DFT results

We ran r²SCAN+rVV10 on Ba2CdP2 (Cmc21) and found that its density is 4.93 g/cm³, its energy above competing phases is -48 meV/atom and its cohesive energy is 3.66 eV/atom.